Simulation summary

Formula & Symmetry & Case & Theory & Remark & Result \\
\hline
Ge3Si2C & I-4m2, No. 119 & - & PBEsol+D3(BJ) & - & mean density of states in a window of roughly ±0.2 eV centred on EF 0.048 states/eV per atom \\
MgSc3C & Pm-3m, No. 221 & - & DFT-PBEsol & - & mean density of states in a window of roughly ±0.2 eV centred on EF 1.309 states/eV per atom; G_VRH 49.08 GPa; Young's modulus (Voigt–Reuss–Hill average) 124.3 GPa; elastic stiffness coefficient c11 133.9 GPa; elastic stiffness coefficient c12 66.15 GPa; elastic stiffness coefficient c44 62.93 GPa \\
Ga3As2Sb & P3m1 & on the lattice of In3As2Sb & DFT-r2SCAN & - & mean density of states in a window of roughly ±0.2 eV centred on EF 0.041 states/eV per atom \\
Sc2In2S & R-3m, No. 166 & - & DFT-HSE06 & - & mean density of states in a window of roughly ±0.2 eV centred on EF 0.488 states/eV per atom \\
Ni7Au & Fm-3m, No. 225 & - & DFT-r2SCAN & doubtful & mean density of states in a window of roughly ±0.2 eV centred on EF 1.158 states/eV per atom \\
EuSi2 & P6/mmm & - & DFT-PBEsol & not the ground state & mean density of states in a window of roughly ±0.2 eV centred on EF 0.698 states/eV per atom; avg. Fermi velocity vF 2.706 10⁵ m/s; spin polarisation in the vicinity of the Fermi level 40.19 %; largest atomic spin magnetic moment 6.433 μB \\
Pb2Si3 & R-3m & on the lattice of Sn2Si3 & DFT-r2SCAN & - & mean density of states in a window of roughly ±0.2 eV centred on EF 0.051 states/eV per atom \\
Ba2Rh & P-3m1 & on the lattice of Ba2Au & DFT (LDA) & - & mean density of states in a window of roughly ±0.2 eV centred on EF 0.749 states/eV per atom; avg. Fermi velocity vF 4.050 10⁵ m/s \\
VAl & P2_1/m, No. 11 & - & HSEsol & - & mean density of states in a window of roughly ±0.2 eV centred on EF 0.379 states/eV per atom; avg. Fermi velocity vF 4.205 10⁵ m/s \\
ZrNbCN & P4/mmm, No. 123 & - & DFT-PBEsol & - & mean density of states in a window of roughly ±0.2 eV centred on EF 0.359 states/eV per atom; avg. Fermi velocity vF 7.824 10⁵ m/s; G_VRH 186.3 GPa; Young's modulus (Voigt–Reuss–Hill average) 460.2 GPa; elastic stiffness coefficient c11 546.0 GPa; elastic stiffness coefficient c12 239.3 GPa \\
HfMoVN3 & Imm2, No. 44 & - & DFT-PBEsol & - & mean density of states in a window of roughly ±0.2 eV centred on EF 0.572 states/eV per atom \\
PdSb2 & Pnnm & -2.4% uniaxial strain along [010] & DFT-r2SCAN & - & mean density of states in a window of roughly ±0.2 eV centred on EF 0.343 states/eV per atom; strain energy 6.179 meV atom⁻¹; axial stress under uniaxial loading (tensile positive) -3.613 GPa \\
Nb3Ru2Cu & P4/mmm, No. 123 & - & DFT-r2SCAN & - & mean density of states in a window of roughly ±0.2 eV centred on EF 0.914 states/eV per atom; direction-averaged ωp 4.778 eV; Drude ħω_p (ab-plane component) 5.007 eV; ħω_p,c 4.286 eV; product of resistivity and electron mean free path, averaged over directions 8.822 10⁻¹⁶ Ω m²; ρλ figure of merit for basal-plane transport 7.996 10⁻¹⁶ Ω m² \\
NiAs-type ScTe & P63/mmc & +2% biaxial strain in the (11-20) plane, other dimensions held & DFT-PBEsol & - & mean density of states in a window of roughly ±0.2 eV centred on EF 0.857 states/eV per atom; avg. Fermi velocity vF 2.981 10⁵ m/s; strain energy 10.27 meV atom⁻¹; average in-plane stress (σxx + σyy)/2 (tensile > 0) 3.141 GPa \\
ordered GaP0.25As0.25Sb0.5 & R3m, No. 160 & - & DFT-r2SCAN & - & mean density of states in a window of roughly ±0.2 eV centred on EF 0.021 states/eV per atom \\
InAl3N3As & R3m, No. 160 & +0.75% biaxial strain in the (0001) plane & DFT-HSE06 & - & mean density of states in a window of roughly ±0.2 eV centred on EF 0.077 states/eV per atom; strain energy 1.428 meV atom⁻¹; average in-plane stress (σxx + σyy)/2 (tensile > 0) 1.996 GPa \\
Cu3AsTe2Se2 & C2, No. 5 & - & r²SCAN+SOC & - & mean density of states in a window of roughly ±0.2 eV centred on EF 0.280 states/eV per atom \\
TiAuZnAl & Pmmm, No. 47 & on the lattice of TiAuZnGa & DFT-PBEsol & - & mean density of states in a window of roughly ±0.2 eV centred on EF 0.542 states/eV per atom; avg. Fermi velocity vF 4.508 10⁵ m/s \\
gamma''-NbNi3 & I4/mmm, No. 139 & +1% uniaxial strain along [001] & DFT-r2SCAN & - & mean density of states in a window of roughly ±0.2 eV centred on EF 0.397 states/eV per atom; avg. Fermi velocity vF 4.206 10⁵ m/s; strain energy 0.826 meV atom⁻¹; axial stress under uniaxial loading (tensile positive) 2.189 GPa \\
HfTiBS & P-3m1, No. 164 & - & DFT (LDA) & - & mean density of states in a window of roughly ±0.2 eV centred on EF 0.493 states/eV per atom \\
Ag2InAuSn2 & P-4m2, No. 115 & - & HISS & - & mean density of states in a window of roughly ±0.2 eV centred on EF 0.319 states/eV per atom \\
Au2CuAl & P4/mmm, No. 123 & - & WC & - & mean density of states in a window of roughly ±0.2 eV centred on EF 0.263 states/eV per atom; avg. Fermi velocity vF 11.16 10⁵ m/s \\
Zr2RhGe & P2_1/m, No. 11 & - & r²SCAN+rVV10 & - & mean density of states in a window of roughly ±0.2 eV centred on EF 0.782 states/eV per atom \\
Ti3Cu & Pm-3n, No. 223 & - & BEEF-vdW & doubtful: the average over energy may be far from the value at the Fermi level itself, and can even change the other way & mean density of states in a window of roughly ±0.2 eV centred on EF 1.368 states/eV per atom \\